Simulation summary

We ran r2SCAN+rVV10 on PbHgS2 [P21/m] (on the lattice of PbSnS2) and found that its average nearest-neighbour interatomic distance is 2.665 angstrom and its average Hg-site bond length (3 nearest neighbors) is 2.600 angstrom.